First-principles data

NH3* → NH2* + H* on acac-precovered Mo(110) (1.7 acac/nm²) (1.75 nm² cell, acac: acetylacetonate) was studied in RPBE//rev-vdW-DF2 (remark: the search may have missed a lower arrangement of the layer; any barrier to entering the layer is left out), where its E_TS − E(gas-phase reactant) equals 0.55 eV.

SiH4* → SiH3* + H* on Ru(0001) already carrying 11.8 × 10¹⁴ F adatoms/cm² (1.02 nm² cell) was studied in RPBE//rev-vdW-DF2 (remark: the barrier may be too high, as the path starts above the reactants' lowest state; the layer rearranges into a higher form than its reference, and a lower one may exist; a lower path, on which other bonds change too, may exist; the barrier may be too low, as DFT didn't follow the whole path; any barrier to entering the layer is left out), where its E_TS − E(gas-phase reactant) equals 1.22 eV.